Task: estimate the DFT (r2SCAN) result for Ba2AgNbO6 (Fm-3m, no. 225).
Answer: density ρ 6.68 g/cm3 and E_coh 5.43 eV atom⁻¹

Task: estimate the DFT (r2SCAN) result for CsCl-type CaHg.
Answer: density ρ 7.55 g/cm3, decomposition energy ΔEd (compound minus competing phases) -86 meV atom⁻¹, E_coh 1.88 eV atom⁻¹ and total DOS at the Fermi energy 0.54 per eV per atom

Q: What does r2SCAN+D3 give for NHCl4 (P-1, no. 2)?
A: The density ρ is 1.94 g/cm3.

Q: What does r2SCAN+rVV10 give for CsRbSe (Pnma, no. 62)?
A: The density ρ is 4.11 g/cm3, the decomposition energy ΔEd (compound minus competing phases) is -16 meV atom⁻¹ and the E_coh is 2.75 eV atom⁻¹.

Q: What does r2SCAN+U give for LiCo2O4 (Imma, no. 74)?
A: The density ρ is 4.95 g/cm3.

Task: estimate the DFT-PBE result for Zr2Ti7O9 (P-62m).
Answer: density ρ 5.51 g/cm3, decomposition energy ΔEd (compound minus competing phases) 36 meV atom⁻¹, E_coh 6.86 eV atom⁻¹ and total DOS at the Fermi energy 0.10 per eV per atom

Q: What does DFT (r2SCAN) give for LuCo4B (P6/mmm) (no spin)?
A: The density ρ is 10.14 g/cm3, the E_coh is 5.01 eV atom⁻¹ and the total DOS at the Fermi energy is 1.06 per eV per atom.

Task: estimate the DFT-PBE result for Ba3Al2Si2 (Immm, no. 71).
Answer: density ρ 3.93 g/cm3, decomposition energy ΔEd (compound minus competing phases) -14 meV atom⁻¹, E_coh 3.47 eV atom⁻¹ and total DOS at the Fermi energy 0.49 per eV per atom

Task: estimate the r2SCAN+rVV10 result for Cs2RbCaCl5 (Pmc21) (no spin).
Answer: density ρ 2.89 g/cm3 and E_coh 3.73 eV atom⁻¹

Q: What does DFT-PBE give for Pr3SbTe3 (R3c)?
A: The density ρ is 6.95 g/cm3 and the decomposition energy ΔEd (compound minus competing phases) is 5 meV atom⁻¹.

Q: What does DFT (r2SCAN) give for AgCSO3F3 (R3, no. 146)?
A: The density ρ is 2.90 g/cm3, the decomposition energy ΔEd (compound minus competing phases) is 164 meV atom⁻¹ and the E_coh is 4.02 eV atom⁻¹.

Task: estimate the DFT-PBE result for Ni3Cr2F12 (R-3, no. 148).
Answer: density ρ 4.24 g/cm3, decomposition energy ΔEd (compound minus competing phases) 61 meV atom⁻¹ and E_coh 4.23 eV atom⁻¹

Q: What does DFT (r2SCAN) give for defect chalcopyrite HgGa2S4 (I-4, no. 82)?
A: The density ρ is 4.85 g/cm3, the decomposition energy ΔEd (compound minus competing phases) is -28 meV atom⁻¹ and the E_coh is 3.24 eV atom⁻¹.
When it is measured, the density is 5 g/cm³ (defect chalcopyrite).

Task: estimate the DFT (r2SCAN) result for CoBe3 (Pmmn, no. 59).
Answer: density ρ 4.35 g/cm3, decomposition energy ΔEd (compound minus competing phases) 15 meV atom⁻¹, E_coh 4.24 eV atom⁻¹ and total DOS at the Fermi energy 0.27 per eV per atom

Task: estimate the DFT-PBE result for Ti6O (P-31c).
Answer: density ρ 4.68 g/cm3, decomposition energy ΔEd (compound minus competing phases) -14 meV atom⁻¹, E_coh 5.79 eV atom⁻¹ and total DOS at the Fermi energy 0.60 per eV per atom

Q: What does DFT-PBE give for NdPtSn (P-62m, no. 189)?
A: The density ρ is 10.85 g/cm3, the decomposition energy ΔEd (compound minus competing phases) is -118 meV atom⁻¹ and the total DOS at the Fermi energy is 0.33 per eV per atom.